Calculated properties

- In/Al(110) (single adatom): r²SCAN+rVV10 distance to the nearest Al atom (at its lowest site) 2.91 Å, height above the clean surface's outermost atom (at its lowest site) 1.72 Å, Bader charge (at its lowest site) -0.20 e, magnitude of its Hirshfeld spin moment (at its lowest site) 0.00 μB